{"formula": "silanol-terminated SiO2 (α-cristobalite, (101) face) with 4.9 single ≡Si–OH sites per nm²", "case": "C atom (in C12H29O4Zr; bonded to 3 H and C; one of 8 alike) of reacted Zr(OiPr)4 (turned into C12H29O4Zr (with H from the slab, on O)), coverage 0.61 per nm²", "xc": "PBEsol ΔSCF on r2SCAN+rVV10 geometries", "remark": "its lab check passed, but had no case like this; other products may be lower", "C 1s core-level binding energy (CLBE, from the surface's pre-adsorption vacuum level, aligned to one measured peak) [eV]": 289.80}
{"formula": "(-111)-oriented monoclinic HfO2 with a hydroxylated surface holding 2.3 terminal OH, 2.3 bridged OH and 2.3 H2O per square nanometre", "case": "C atom (in C2H5Zn; bonded to 2 H, C and Zn) of the adsorbed product of the step O-H* + ZnEt2 → O-ZnEt* + C2H6, coverage 0.76 per nm²", "xc": "HSE06 ΔSCF on r2SCAN+rVV10 geometries", "remark": "its lab check passed, but had no case like this; the product may have lower forms", "C 1s core-level binding energy (CLBE, from the surface's pre-adsorption vacuum level, aligned to one measured peak) [eV]": 288.54}